Simulation summary

Compound, Space group, Functional, Remark, Heat of formation [eV atom⁻¹]
Cu2AsCl, "P4mm, No. 99", DFT-LDA, doubtful: it includes the strain energy of another functional's geometry, -0.09